Simulation summary

Mg-Zr-Pd-Ag compound MgZrPdAg in F$\bar{4}$3m, #216 by MS-PBEl → DOS near E$_{F}$ (about ±0.4 eV) 0.643 states/eV per atom
Cr-Mn-Pt compound CrMn$_{2}$Pt in P4/mmm, #123, neutral $\mathrm{Vac_{Pt}}$, 32 atoms/cell by GGA-PBEsol (remark: doubtful) → DOS near E$_{F}$ (about ±0.4 eV) 1.008 states/eV per atom, electron spin polarization in an energy window around E$_{F}$ -26.10 %, net spin magnetic moment per cell 17.96 μ_B, largest local spin magnetic moment μ$_{spin}$ 2.208 μ_B